Boltzmann equation in r2SCAN+U run on Mn2Co2MgO8 (No. 44) (remark: without scattering by spins) finished: r2SCAN+U Boltzmann-transport phonon thermal conductivity anisotropy factor (highest/lowest direction) at T = 300 K = 1.16, smallest principal value of the lattice thermal conductivity tensor at 300 K from the Boltzmann transport equation with r²SCAN+U = 41.68 W/m-K, orientation-averaged phonon thermal conductivity at T = 300 K from r²SCAN+U Boltzmann transport calculations = 44.08 W/m-K, mean phonon thermal conductivity κph at 300 K and 20 nm grain size calculated using r2SCAN with a Hubbard U correction = 7.8 W/m-K
Boltzmann equation in r2SCAN+U run on V3Si2O8 (No. 7) (remark: without scattering by spins) finished: r2SCAN+U Boltzmann-transport phonon thermal conductivity anisotropy factor (highest/lowest direction) at T = 300 K = 1.04, smallest principal value of the lattice thermal conductivity tensor at 300 K from the Boltzmann transport equation with r²SCAN+U = 14.40 W/m-K, mean phonon thermal conductivity κph at 300 K calculated using r2SCAN with a Hubbard U correction = 14.6 W/m-K
Boltzmann equation in r2SCAN+U run on MoLaO3 (No. 62) (remark: without scattering by spins) finished: r2SCAN+U Boltzmann-transport phonon thermal conductivity anisotropy factor (highest/lowest direction) at T = 300 K = 1.07, smallest principal value of the lattice thermal conductivity tensor at 300 K from the Boltzmann transport equation with r²SCAN+U = 5.00 W/m-K, mean phonon thermal conductivity κph at 300 K calculated using r2SCAN with a Hubbard U correction = 5.21 W/m-K
Boltzmann equation in r2SCAN+U run on V2TiO4 (No. 227) (remark: without scattering by spins) finished: r2SCAN+U Boltzmann-transport phonon thermal conductivity anisotropy factor (highest/lowest direction) at T = 300 K = 1.00, smallest principal value of the lattice thermal conductivity tensor at 300 K from the Boltzmann transport equation with r²SCAN+U = 29.85 W/m-K, mean phonon thermal conductivity κph at 300 K calculated using r2SCAN with a Hubbard U correction = 29.85 W/m-K
Boltzmann equation in r2SCAN+U run on V4Mn3Cs3O16 (No. 2) (remark: without scattering by spins) finished: r2SCAN+U Boltzmann-transport phonon thermal conductivity anisotropy factor (highest/lowest direction) at T = 300 K = 3.38, smallest principal value of the lattice thermal conductivity tensor at 300 K from the Boltzmann transport equation with r²SCAN+U = 0.38 W/m-K, mean phonon thermal conductivity κph at 300 K calculated using r2SCAN with a Hubbard U correction = 0.90 W/m-K
Boltzmann equation in r2SCAN+U run on MoAlO3 (No. 11) (remark: without scattering by spins) finished: r2SCAN+U Boltzmann-transport phonon thermal conductivity anisotropy factor (highest/lowest direction) at T = 300 K = 2.67, smallest principal value of the lattice thermal conductivity tensor at 300 K from the Boltzmann transport equation with r²SCAN+U = 16.61 W/m-K, mean phonon thermal conductivity κph at 300 K calculated using r2SCAN with a Hubbard U correction = 29.2 W/m-K
Boltzmann equation in r2SCAN+U run on AlNi3LiO5 (No. 12) (remark: without scattering by spins) finished: r2SCAN+U Boltzmann-transport phonon thermal conductivity anisotropy factor (highest/lowest direction) at T = 300 K = 1.48, lattice thermal conductivity along the least conductive direction at 300 K (r2SCAN+U) = 8.96 W/m-K, orientation-averaged phonon thermal conductivity at T = 300 K from r²SCAN+U Boltzmann transport calculations = 11.14 W/m-K
Boltzmann equation in r2SCAN+U run on SrZnMnP2O8 (No. 2) (remark: without scattering by spins) finished: r2SCAN+U Boltzmann-transport phonon thermal conductivity anisotropy factor (highest/lowest direction) at T = 300 K = 1.24, lattice thermal conductivity along the least conductive direction at 300 K (r2SCAN+U) = 1.98 W/m-K, orientation-averaged phonon thermal conductivity at T = 300 K from r²SCAN+U Boltzmann transport calculations = 2.21 W/m-K
Boltzmann equation in r2SCAN+U run on NiGeO3 (R-3) (remark: without scattering by spins) finished: r2SCAN+U Boltzmann-transport phonon thermal conductivity anisotropy factor (highest/lowest direction) at T = 300 K = 1.13, smallest principal value of the lattice thermal conductivity tensor at 300 K from the Boltzmann transport equation with r²SCAN+U = 16.64 W/m-K, mean phonon thermal conductivity κph at 300 K calculated using r2SCAN with a Hubbard U correction = 18.1 W/m-K
Boltzmann equation in r2SCAN+U run on CaNiC2O6 (No. 148) (remark: without scattering by spins) finished: r2SCAN+U Boltzmann-transport phonon thermal conductivity anisotropy factor (highest/lowest direction) at T = 300 K = 1.21, lattice thermal conductivity along the least conductive direction at 300 K (r2SCAN+U) = 6.06 W/m-K, orientation-averaged phonon thermal conductivity at T = 300 K from r²SCAN+U Boltzmann transport calculations = 6.90 W/m-K
Boltzmann equation in r2SCAN+U run on barium manganate(V) (Ba3Mn2O8) (No. 166) (remark: without scattering by spins) finished: r2SCAN+U Boltzmann-transport phonon thermal conductivity anisotropy factor (highest/lowest direction) at T = 300 K = 1.19, smallest principal value of the lattice thermal conductivity tensor at 300 K from the Boltzmann transport equation with r²SCAN+U = 0.93 W/m-K, orientation-averaged phonon thermal conductivity at T = 300 K from r²SCAN+U Boltzmann transport calculations = 0.98 W/m-K
Boltzmann equation in r2SCAN+U run on MgCo2Tc2O8 (Imm2) (remark: without scattering by spins) finished: r2SCAN+U Boltzmann-transport phonon thermal conductivity anisotropy factor (highest/lowest direction) at T = 300 K = 1.04, smallest principal value of the lattice thermal conductivity tensor at 300 K from the Boltzmann transport equation with r²SCAN+U = 26.53 W/m-K, orientation-averaged phonon thermal conductivity at T = 300 K from r²SCAN+U Boltzmann transport calculations = 27.02 W/m-K, mean phonon thermal conductivity κph at 300 K and 20 nm grain size calculated using r2SCAN with a Hubbard U correction = 5.67 W/m-K